| formula | case | functional | remark | result |
|---|---|---|---|---|
| amorphous indium gallium zinc oxide with an atomic ratio of In:Ga:Zn = 5:1:6 | Zn atom (bonded to 4 O; 2.76 Å from the defect) at interstitial H (charge -1; as a hydroxyl; nearest metals Zn at 2.3 Å, Zn at 2.4 Å, Zn at 2.5 Å, In at 2.5 Å and Zn at 2.8 Å) | HSE06 on r²SCAN geometries | such values missed their lab check; a learned potential made the glass; it may ionize in a larger cell; metals trap two of the electrons, and in HSE06 such forms are almost never as stable as charge +1 | quadrupole coupling C_Q of ⁶⁷Zn -15.2 MHz |
| amorphous indium gallium zinc oxide with an atomic ratio of In:Ga:Zn = 3:1:1 | Zn atom (bonded to 4 O; 2.42 Å from the defect) at an O vacancy with one H 2.7 Å away (charge -1; as H on metal; the missing O was bonded to 4 In; the metals nearest to the vacant site are In at 1.9 Å, In at 2.3 Å, In at 2.6 Å, In at 2.7 Å and In at 2.8 Å) | r2SCAN | such values missed their lab check; a learned potential made the glass; it may ionize in a larger cell; metals trap two of the electrons, and in HSE06 such forms are almost never as stable as charge +1 | quadrupole coupling C_Q of ⁶⁷Zn -17.5 MHz; field-gradient asymmetry η 0.17 |
| amorphous In-Zn oxide (In:Zn = 1:3) | Zn atom (with a share of the trapped electrons; neighbours O at 1.95, 2.02 and 2.12 Å; nearest metal Zn at 2.48 Å; 1.62 Å from the defect) at an O vacancy (charge 0; the missing O was bonded to 4 Zn; nearest metals Zn at 1.6 Å, Zn at 1.8 Å, Zn at 1.9 Å, Zn at 2.1 Å and Zn at 3.5 Å) | HSE06 on r²SCAN geometries | such values missed their lab check; a learned potential made the glass | quadrupole coupling C_Q of ⁶⁷Zn 22.0 MHz; field-gradient asymmetry η 0.56 |
| amorphous Ga-Zn oxide (Ga:Zn = 2:1) | Zn atom (bonded to 6 O; 3.92 Å from the defect) at an O vacancy with one H 2.5 Å away (charge -1; as H on metal; the missing O was bonded to 2 Ga and 2 Zn; the metals nearest to the vacant site are Zn at 1.6 Å, Ga at 2.1 Å, Ga at 2.2 Å, Zn at 2.4 Å and Ga at 3.6 Å) | LAK on r²SCAN geometries | such values missed their lab check; a learned potential made the glass; metals trap two of the electrons | quadrupole coupling C_Q of ⁶⁷Zn 6.3 MHz |
| amorphous In-Zn oxide (In:Zn = 1:5) | Zn atom (bonded to 4 O; 3.18 Å from the defect) at an O vacancy (charge 0; the missing O was bonded to 1 In and 3 Zn; nearest metals Zn at 1.7 Å, Zn at 1.9 Å, Zn at 2.0 Å, In at 2.6 Å and Zn at 3.1 Å) | HSE06 on r²SCAN geometries | such values missed their lab check; a learned potential made the glass; it may ionize in a larger cell; the sign means little, as η is near 1 | quadrupole coupling C_Q of ⁶⁷Zn -11.2 MHz |
| a-InGaZnO4 (cooling rate 3 K/ps) | Zn atom (bonded to 4 O; 2.87 Å from the defect) at an O vacancy (charge +2; the missing O was bonded to 1 Ga and 2 Zn; nearest metals Zn at 2.1 Å, Ga at 2.1 Å, Zn at 2.9 Å, In at 2.9 Å and Ga at 3.1 Å) | r2SCAN | such values missed their lab check; a learned potential made the glass; includes a lasting rearrangement of the glass | quadrupole coupling C_Q of ⁶⁷Zn 32.5 MHz; field-gradient asymmetry η 0.24 |
| amorphous indium gallium zinc oxide with an atomic ratio of In:Ga:Zn = 1:3:2 | Zn atom (bonded to 4 O; 3.92 Å from the defect) at interstitial H (charge -1; as H on metal; nearest metals Ga at 1.8 Å, In at 2.1 Å, Ga at 2.5 Å, Zn at 2.6 Å and Ga at 2.6 Å) | LAK on r²SCAN geometries | such values missed their lab check; a learned potential made the glass; usually not the lowest form at this charge | quadrupole coupling C_Q of ⁶⁷Zn 28.5 MHz |
| amorphous indium gallium zinc oxide with an atomic ratio of In:Ga:Zn = 2:3:1 | Zn atom (bonded to 4 O; 2.19 Å from the defect) at an O vacancy (charge 0; the missing O was bonded to 1 In, 1 Ga and 1 Zn; nearest metals In at 1.8 Å, Ga at 2.0 Å, Zn at 2.2 Å, In at 3.3 Å and In at 3.5 Å) | r2SCAN | such values missed their lab check; a learned potential made the glass; includes a lasting rearrangement of the glass | quadrupole coupling C_Q of ⁶⁷Zn -14.9 MHz; field-gradient asymmetry η 0.13 |
| amorphous In-Zn mixed oxide with a molar In-to-Zn ratio of 2:1 | Zn atom (bonded to 4 O; 3.58 Å from the defect) at interstitial H (charge -1; as H on metal; nearest metals In at 1.8 Å, In at 2.0 Å, Zn at 2.9 Å, Zn at 3.1 Å and In at 3.4 Å) | HSE06 on r²SCAN geometries | such values missed their lab check; a learned potential made the glass; usually not the lowest form at this charge | quadrupole coupling C_Q of ⁶⁷Zn 20.9 MHz |
| amorphous Ga-Zn mixed oxide with a molar Ga-to-Zn ratio of 1:5 | Zn atom (neighbours O at 1.80, 1.84 and 2.06 Å; nearest metal Ga at 2.75 Å; 2.06 Å from the defect) at an O vacancy (charge +2; the missing O was bonded to 1 Ga and 3 Zn; nearest metals Ga at 2.0 Å, Zn at 2.1 Å, Zn at 2.6 Å, Zn at 2.7 Å and Ga at 3.2 Å) | LAK on r²SCAN geometries | such values missed their lab check; a learned potential made the glass; the sign means little, as η is near 1 | quadrupole coupling C_Q of ⁶⁷Zn 51.6 MHz; field-gradient asymmetry η 0.92 |
| amorphous In-Zn oxide (In:Zn = 1:2) | Zn atom (bonded to 4 O; 3.69 Å from the defect) at an O vacancy (charge +2; the missing O was bonded to 2 In and 2 Zn; nearest metals Zn at 2.3 Å, Zn at 2.3 Å, In at 2.7 Å, In at 3.0 Å and Zn at 3.0 Å) | HSE06 on r²SCAN geometries | such values missed their lab check; a learned potential made the glass | quadrupole coupling C_Q of ⁶⁷Zn 14.9 MHz |
| amorphous In-Zn mixed oxide with a molar In-to-Zn ratio of 5:1 | Zn atom (bonded to 4 O at 1.92 to 2.06 Å), pristine structure from quench run 6 | HSE06 on r²SCAN geometries | such values missed their lab check; a learned potential made the glass | quadrupole coupling C_Q of ⁶⁷Zn -23.0 MHz |
| amorphous In-Ga-Zn oxide (In:Ga:Zn = 2:1:2) | Zn atom (bonded to 5 O; to 4 O without the defect; 3.91 Å from the defect) at interstitial H (charge +1; as a hydroxyl; nearest metals Zn at 2.3 Å, Ga at 2.5 Å, Zn at 2.5 Å, In at 2.7 Å and Ga at 2.9 Å) | LAK on r²SCAN geometries | such values missed their lab check; a learned potential made the glass; the sign means little, as η is near 1 | quadrupole coupling C_Q of ⁶⁷Zn 14.2 MHz |
| amorphous indium gallium zinc oxide with an atomic ratio of In:Ga:Zn = 2:1:3 | Zn atom (bonded to 4 O; 3.64 Å from the defect) at an O vacancy holding one H (charge -1; as H on metal; the missing O was bonded to 2 In, 1 Ga and 1 Zn; nearest metals In at 1.8 Å, In at 2.2 Å, Ga at 2.4 Å, Zn at 2.8 Å and Zn at 3.4 Å) | LAK on r²SCAN geometries | such values missed their lab check; a learned potential made the glass; it may ionize in a larger cell; metals trap two of the electrons, and in HSE06 such forms are almost never as stable as charge +1; includes a lasting rearrangement of the glass | quadrupole coupling C_Q of ⁶⁷Zn 13.8 MHz |
| amorphous Ga-Zn mixed oxide with a molar Ga-to-Zn ratio of 1:1 | Zn atom (bonded to 4 O; 2.44 Å from the defect) at interstitial H (charge +1; as a hydroxyl; nearest metals Ga at 2.3 Å, Zn at 2.4 Å, Zn at 2.5 Å, Ga at 2.7 Å and Ga at 2.8 Å) | HSE06 on r²SCAN geometries | such values missed their lab check; a learned potential made the glass | quadrupole coupling C_Q of ⁶⁷Zn 24.0 MHz |
| amorphous Ga-Zn mixed oxide with a molar Ga-to-Zn ratio of 1:2 | Zn atom (bonded to 4 O; 3.47 Å from the defect) at an O vacancy holding one H (charge -1; as H on metal; the missing O was bonded to 1 Ga and 3 Zn; nearest metals Ga at 1.8 Å, Zn at 2.1 Å, Zn at 2.2 Å, Zn at 2.8 Å and Zn at 3.2 Å) | HSE06 on r²SCAN geometries | such values missed their lab check; a learned potential made the glass; metals trap two of the electrons, and in HSE06 such forms are almost never as stable as charge +1 | quadrupole coupling C_Q of ⁶⁷Zn 34.4 MHz |
| amorphous indium gallium zinc oxide with an atomic ratio of In:Ga:Zn = 3:2:1 | Zn atom (bonded to 4 O at 1.93 to 2.16 Å), pristine structure from quench run 6 | HSE06 on r²SCAN geometries | such values missed their lab check; a learned potential made the glass | quadrupole coupling C_Q of ⁶⁷Zn 30.1 MHz |
| amorphous In-Zn oxide (In:Zn = 1:1) | Zn atom (bonded to 4 O; 2.81 Å from the defect) at an O vacancy with one H 4.2 Å away (charge +1; as H on metal; the missing O was bonded to 3 In and 1 Zn; the metals nearest to the vacant site are In at 2.0 Å, In at 2.3 Å, In at 2.5 Å, Zn at 2.6 Å and Zn at 2.6 Å) | LAK on r²SCAN geometries | such values missed their lab check; a learned potential made the glass | quadrupole coupling C_Q of ⁶⁷Zn -20.7 MHz |
| amorphous indium gallium zinc oxide with an atomic ratio of In:Ga:Zn = 1:1:4 | Zn atom (bonded to 4 O at 1.94 to 2.02 Å) (the higher in coupling of 2 such), pristine structure from quench run 6 | HSE06 on r²SCAN geometries | such values missed their lab check; a learned potential made the glass | quadrupole coupling C_Q of ⁶⁷Zn 23.7 MHz |
| amorphous indium gallium zinc oxide with an atomic ratio of In:Ga:Zn = 1:3:6 | Zn atom (bonded to 5 O; to 4 O without the defect; 2.87 Å from the defect) at interstitial H (charge -1; as a hydroxyl; nearest metals Ga at 2.5 Å, Zn at 2.7 Å, Ga at 2.8 Å, Zn at 2.9 Å and In at 2.9 Å) | LAK on r²SCAN geometries | such values missed their lab check; a learned potential made the glass; metals trap two of the electrons, and in HSE06 such forms are almost never as stable as charge +1; includes a lasting rearrangement of the glass | quadrupole coupling C_Q of ⁶⁷Zn 21.8 MHz |
| amorphous Ga-Zn mixed oxide with a molar Ga-to-Zn ratio of 5:1 | Zn atom (bonded to 5 O at 1.91 to 2.39 Å), pristine structure from quench run 7 | HSE06 on r²SCAN geometries | such values missed their lab check; a learned potential made the glass; the sign means little, as η is near 1 | quadrupole coupling C_Q of ⁶⁷Zn -26.1 MHz |
| amorphous indium gallium zinc oxide with an atomic ratio of In:Ga:Zn = 4:1:1 | Zn atom (bonded to 4 O; 3.82 Å from the defect) at an O vacancy holding two H (charge +2; as one H on metal and a hydroxyl; the missing O was bonded to 3 In and 1 Zn; nearest metals In at 2.1 Å, In at 2.3 Å, Zn at 2.3 Å, In at 2.6 Å and Ga at 3.3 Å) | LAK on r²SCAN geometries | such values missed their lab check; a learned potential made the glass | quadrupole coupling C_Q of ⁶⁷Zn -29.0 MHz |
| amorphous indium gallium zinc oxide with an atomic ratio of In:Ga:Zn = 1:1:2 | Zn atom (bonded to 5 O; to 4 O without the defect; 2.23 Å from the defect) at interstitial H (charge -1; as a hydroxyl; nearest metals Zn at 2.2 Å, In at 2.4 Å, Zn at 2.4 Å, Zn at 2.7 Å and Zn at 3.0 Å) | HSE06 on r²SCAN geometries | such values missed their lab check; a learned potential made the glass; it may ionize in a larger cell; metals trap two of the electrons, and in HSE06 such forms are almost never as stable as charge +1 | quadrupole coupling C_Q of ⁶⁷Zn -6.3 MHz |